We ran revTPSS on NiAgB2F8 in P-3m1 and found that its magnetic moment is 0.10 μB/atom. When BaMg2LaFe in Imma (C2/m order) is calculated with SCAN+rVV10 (remark: doubtful: it includes the strain energy of another functional's geometry), the E_form is 0.19 eV atom⁻¹. When Cd4S2SeTe in I-42m is calculated with HSE06, the energy relative to the P-4m2 ordering is -3.438 meV per atom. We ran HSE06+D3(BJ) on C8H12P4 in P-1 (at 1.5 GPa) and found that its calculated E_g^dir is 2.857 eV and its directional harmonic mean hole mass ⟨1/m_h*⟩⁻¹ is 1.149 m_0. When TiBr2Cl in Ama2, orthorhombic is calculated with LDA, the calculated electronic band gap is 0.00 eV. We ran GFN1-xTB (tight binding) on spinel ZnTi2O4 and found that its calculated electronic band gap is 0.00 eV. We ran MACE-MPA-0 (machine-learned potential) on FeCoGa in P63/mmc, hexagonal and found that its elastic stiffness constant C44 is 24.17 GPa, its Poisson's ratio (Voigt–Reuss–Hill average) is 0.358, its v_L (polycrystal) is 5.407 km s⁻¹, its transverse sound velocity v_t of the polycrystalline aggregate is 2.541 km s⁻¹ and its Debye characteristic temperature from elastic data is 369.4 K. When V4Pd5Pt3 in C2, monoclinic (+4.5% biaxial strain in the (001) plane) is calculated with r2SCAN, the a-axis length is 9.428 Å, the lattice constant b is 8.703 Å, the c is 4.500 Å, the density is 12.36 g cm⁻³, the mean NN distance is 2.622 Å and the shortest V–neighbor distance in the first coordination shell is 2.604 Å.